First-principles data

At the r²SCAN+rVV10 with HSE06 band edges level, Fe_Y in BaYAgSe3 [Cmcm] shows a 0–0 transition energy for electron capture starting from charge state 0 of 1.31 eV, a structural relaxation energy after a defect of charge 0 captures an electron of 0.33 eV, an average phonon energy ⟨ħω⟩ for electron trapping at a defect of charge 0 of 17 meV, a S (Huang–Rhys, lower bound) for e⁻ capture at q = 0 of 20.2, a configuration-coordinate crossing-point barrier for electron capture by the 0 charge state of 0.71 eV and a luminescence band maximum for radiative capture of an electron by the defect with charge 0 of 0.97 eV.
At the r²SCAN with HSE06 band edges level, V_Li in Li5ReO6 [C2/m] (4h site at (0, 0.17, 0.5)) shows an emission linewidth at 300 K for electron capture by the 0 charge state of 0.72 eV.
According to r²SCAN, a dilute As impurity in Mn2CoAl [F-43m] (remark: it replaces Al; with a chemical potential of -0.56 eV for the replaced atom) has a solution energy relative to the elemental solute of 0.26 eV.
At the RPA+ on r²SCAN's orbitals level, Zn migration by the interstitial mechanism in TiO2 (anatase, charge +2) (remark: this method missed its lab check) shows a migration energy Em for 3D transport of 0.68 eV.
At the r²SCAN with HSE06 band edges level, Zr_Pr in Pr2O2Te [I4/mmm] (in the growth limit that most favours this defect) (remark: further charges may be stable) shows a defect formation energy at mid-gap of 0.13 eV.
According to HSE06, the Si_C–P_C center in 4H-SiC has a (+2/+1) level relative to the valence band maximum of 0.07 eV and a (+2/+1) level's depth below the conduction band minimum of 3.07 eV.
According to r²SCAN, the (001) surface of Sr4Pd5P5 [Cmcm] (ending in Sr4Pd over Pd4P5 and, on the other side, ending in Pd4P5 over Sr4Pd) has a mean surface energy γ of 1.31 J/m2 and an azimuthally averaged mean surface stress (tensile > 0) of 0.7 N/m.
According to HSE06, the (012) face of CuBSeS [I212121] (outermost layer S, subsurface Cu2B2Se2, from the bulk band edges) has an electron affinity (EA) of 3.24 eV.
According to r²SCAN+rVV10 with HSE06 band edges, I vacancy in RbMgAsI6 [P312] (in equilibrium with the phases into which the crystal would decompose) has a defect formation energy at mid-gap of 1.16 eV.
At the r²SCAN level, the (100) face of CF-type CaAl2O4 (outermost layer Ca, subsurface O) shows a position of filled surface states above the valence band edge of 0.43 eV, an E_CBM − ESS (lowest unoccupied surface state) of 1.99 eV and a tensile surface stress τ averaged over in-plane directions of 0.3 N/m.
According to r²SCAN, C on As's site next to a vacancy of As in zinc-blende AlAs [F-43m] has a (+2/0) level relative to the valence band maximum of 0.37 eV and a (0/-2) level relative to the valence band maximum of 1.52 eV.
At the r²SCAN level, the (10-1) face of Mg5ZnO6 [C2/m] (outermost layer Mg5ZnO6, subsurface Mg5ZnO6, from the bulk band edges) shows an electron affinity (EA) of 0.70 eV.
At the r²SCAN level, the (103) face of MnNi2Al3 [P4/mmm] (outermost layer MnNi2Al3, subsurface MnNi2Al3) shows a Mn magnetic moment (topmost sites, within atomic spheres) of 3.79 μ_B.
According to r²SCAN, V_Ho× in double perovskite Ba2HoRuO6 (Ho-rich) has a formation energy E_f of 11.38 eV.
According to r²SCAN, the (001) face of ZnSnAsP [I212121] (outermost layer a half layer of As, subsurface Sn) has an E_CBM − ESS (lowest unoccupied surface state) of 0.12 eV and a tensile surface stress τ averaged over in-plane directions of 1.1 N/m.
At the RPA+ on HSE06's orbitals level, Fe_i migration in diamond-cubic C (+1 charge state, unpaired electrons: 1) shows a migration energy Em for 3D transport of 1.24 eV.
At the r²SCAN+rVV10 with HSE06 band edges level, O_Cl in NbSe2Cl2 [P-1] (lattice site 2i, frac. coords [0.16, 0.99, 0.78]) shows a (0/-1) level relative to the valence band maximum of 1.30 eV and a (0/-1) level's depth below the conduction band minimum of 0.58 eV.
At the r²SCAN level, the (100) face of cubic BaMoO3 (outermost layer BaO, subsurface MoO2) shows a vacuum work function of 1.03 eV.
According to r²SCAN+rVV10 with HSE06 band edges, H_i in ScSiSe3 [R-3] (in the growth limit that most favours this defect) has a defect formation energy at the valence band maximum (q = +1) of 0.36 eV, a defect formation energy at the valence band maximum (q = 0) of 1.96 eV and a defect formation energy at the valence band maximum (q = -1) of 2.88 eV.
At the r²SCAN level, the (11-20) face of Mn3FeSi4 [R3] (outermost layer a half layer of Si, subsurface MnSi and, on the other side, outermost layer a half layer of Si, subsurface Si and FeSi) shows a mean surface energy γ of 1.87 J/m2 and an azimuthally averaged mean surface stress (tensile > 0) of 1.1 N/m.
According to r²SCAN+rVV10, V_S× in Sr3Sn5S12 [Ia-3d] (S-rich) has a formation energy E_f of 0.98 eV.
At the HSE06 level, the (001) face of Rb3Ta(O2)4 [I-42m] (outermost layer a half layer of Rb, subsurface 2 O, from the bulk band edges) shows an electron affinity (EA) of 0.14 eV.
At the HSE06 level, H_O in ZnInGaO4 [R3m] (site 3a: 0 0 0.36) (remark: further charges may be stable) shows a (+1/0) level relative to the valence band maximum of 3.00 eV and a (+1/0) level's depth below the conduction band minimum of 0.03 eV.
According to HSE06, the (110) surface of Ca4PNSe [Cmcm] (ending in half a plane of Ca over Ca, from the bulk band edges) has an ionisation energy of 2.41 eV.
At the r²SCAN with HSE06 band edges level, N_O in Li4InAsO6 [C2] (Wyckoff 4c, x = 0.22, y = 0.3, z = 0.73, in the chemical potential limit that most favors the defect) shows a defect formation energy at the valence band maximum (q = +1) of 1.78 eV, a defect formation energy at the valence band maximum (q = 0) of 2.96 eV and a defect formation energy at the valence band maximum (q = -1) of 5.33 eV.
At the r²SCAN with HSE06 band edges level, Cl_F in MgF2 [Pbcn] shows a 0–0 transition energy for electron capture starting from charge state +1 of 7.61 eV, a structural relaxation energy after a defect of charge +1 captures an electron of 1.90 eV, an average phonon energy ⟨ħω⟩ for electron trapping at a defect of charge +1 of 56 meV, a S (Huang–Rhys, lower bound) for e⁻ capture at q = +1 of 34.2, a configuration-coordinate crossing-point barrier for electron capture by the +1 charge state of 4.27 eV and a luminescence band maximum for radiative capture of an electron by the defect with charge +1 of 5.70 eV.
At the r²SCAN level, the (101) face of CaLaRh2N2 [P-4m2] (outermost layer Ca, subsurface RhN2) shows a vacuum work function of 2.69 eV.
At the r²SCAN level, the (110) face of tetragonal spinel CuMn2O4 (outermost layer 2 O, subsurface 2 Mn) shows a vacuum work function of 4.93 eV.
According to r²SCAN+rVV10 with HSE06 band edges, V_Cd in CdZn2Te3 [Cc] (remark: further charges may be stable) has a (+2/-1) level relative to the valence band maximum of 0.08 eV, a (+2/-1) level's depth below the conduction band minimum of 1.93 eV, a (-1/-2) level relative to the valence band maximum of 0.22 eV and a (-1/-2) level's depth below the conduction band minimum of 1.79 eV.
At the HSE06 level, the (103) surface of AgBS2 [I-42d] (ending in half a plane of S over Ag, from the bulk band edges) shows an ionisation energy of 6.45 eV.
At the r²SCAN with HSE06 band edges level, interstitial F in Mg2(SeO3)F2 [Pnma] shows a 0–0 transition energy for electron capture starting from charge state 0 of 4.30 eV, a structural relaxation energy after a defect of charge 0 captures an electron of 1.90 eV, an average phonon energy ⟨ħω⟩ for electron trapping at a defect of charge 0 of 73 meV, a S (Huang–Rhys, lower bound) for e⁻ capture at q = 0 of 26.2, a configuration-coordinate crossing-point barrier for electron capture by the 0 charge state of 0.76 eV and a luminescence band maximum for radiative capture of an electron by the defect with charge 0 of 2.40 eV.
According to r²SCAN, the (100) face of EuIrAl4Si2 [P4/mmm] (outermost layer Al2Si2, subsurface EuIrAl2) has a vacuum work function of 4.45 eV.